Task: estimate the ωB97M-V//r2SCAN+rVV10 result for tetrakis(dimethylamido)hafnium adsorbed on a full inhibitor layer of dichlorodimethylsilane (bound by SiMe2Cl2 + H* → SiC2H6Cl* + HCl; 3.3 per nm²), less one molecule per cell, on amorphous HfO2 with 6.7 OH per nm² (1.19 nm² cell) (remark: not checked against measurements; one patch of a glass that a learned potential made).
Answer: molecular adsorption energy (negative if bound) -0.88 eV

Q: What does HSE06-D3(BJ)//r2SCAN+rVV10 give for the reaction [C7H5O2]* + MoCl5 → Cl* + [C7H5O2]MoCl4 at a full inhibitor layer of benzoic acid (bound by PhCOOH + OH* → C7H5O2* + H2O; 3.4 per nm²) on amorphous SiO2 with 4.1 OH per nm² (1.45 nm² cell) (remark: not checked against measurements; one patch of a glass that a learned potential made; the slab has a lower form)?
A: The apparent activation energy relative to the separated reactants is 1.47 eV, the barrier height measured from the adsorbed state is 2.31 eV, the reaction energy with the products still adsorbed, referenced to the separated reactants is -1.05 eV and the E(separated products) − E(separated reactants) is 0.02 eV.

Task: estimate the optB88-vdW//r2SCAN+rVV10 result for a full inhibitor layer of butanethiol (bound by BuSH → C4H9S* + ½ H2) on bare Ru(10-10) slab (0.92 nm² slab cell, inhibitor loading 6.5 molecules/nm²) (remark: r2SCAN+rVV10 missed its lab check on layers' densities and losses; its electronic state is in doubt).
Answer: mean per-molecule reaction energy (ΔE) -2.09 eV

Q: What does transition-state theory on optB88-vdW//r2SCAN+rVV10 give for diethylzinc adsorbed on a full inhibitor layer of aniline (bound by aniline → C6H6N* + ½ H2; 4.5 per nm²), less one molecule per cell, on clean TiN(100) (1.78 nm² surface unit cell, gas-phase pressure of 10 Pa) (remark: not checked against measurements; its electronic state is in doubt; with estimated vibrations)?
A: The base-10 logarithm of the equilibrium fractional coverage of the intact adsorbate at 250 °C, without reactions is -4.5.

Q: What does transition-state theory on rev-vdW-DF2//r2SCAN+rVV10 give for HfI4 adsorbed on a full inhibitor layer of aniline (bound by aniline → C6H6N* + ½ H2; 2.7 per nm²) on bare W(110) (1.48 nm² cell) (remark: not checked against measurements; with estimated vibrations)?
A: The Arrhenius Ea for molecular desorption at 250 °C is 0.69 eV, the base-10 logarithm of the rate constant for desorption of the intact molecule in s⁻¹ at 150 °C is 10.6 and the base-10 logarithm of the rate constant for desorption of the intact molecule in s⁻¹ at 250 °C is 12.2.

Task: estimate the rev-vdW-DF2//r2SCAN+rVV10 result for the reaction [C6H6N]* + HfCp2Me2 → Me* + [C6H6N]Hf(C5H5)2Me (HfCp2Me2 = bis(cyclopentadienyl)dimethylhafnium) at a full inhibitor layer of aniline (bound by aniline → C6H6N* + ½ H2; 5.4 per nm²) on bare Cu(111) slab (1.48 nm² supercell) (remark: not checked against measurements; a higher saddle may lie on the way; a surface atom is drawn up, over an unknown barrier; an inhibitor lifts off the surface, over an unknown barrier; includes a rearrangement of the surface; the top may be a constrained point on the way into the layer).
Answer: apparent activation energy relative to the separated reactants 1.22 eV

Task: estimate the r2SCAN+rVV10 result for the reaction Ta(NtBu)(NMe2)3 → Ta(NtBu)(NMe2)2* + NMe2* (Ta(NtBu)(NMe2)3 = (tert-butylimido)tris(dimethylamido)tantalum) at a full inhibitor layer of (dimethylamino)trimethylsilane (bound by SiMe3(NMe2) → SiC5H14N* + ½ H2; 2.0 per nm²), less one molecule per cell, on bare Mo(110) slab (1.54 nm² supercell) (remark: not checked against measurements).
Answer: apparent activation energy relative to the separated reactants -1.81 eV, barrier height measured from the adsorbed state 0.82 eV, ΔE‡ shift of the TS level by the inhibitor (inhibited − uninhibited, best site on each) 2.08 eV and reaction energy with the products still adsorbed, referenced to the separated reactants -2.38 eV